Calculated properties

When PH₃ adsorbed on Ru(0001)-(2×2)-O with 0.25 ML O in hcp hollows (adsorbed as the whole molecule, 0.99 per square nanometre) is calculated with vdW-DF2 (remark: at best metastable, as a reacted form is lower in r2SCAN+rVV10), the shortest bond from adsorbate P to surface Ru is 2.41 Å.